DFT results

[r2SCAN+SOC] Mo2WPt6Cu3 (Cmmm) (remark: doubtful: it includes the strain energy of another functional's geometry): E_mix (ref. WPt2Cu and MoPt2Cu, both P4/mmm) = -0.982 meV/atom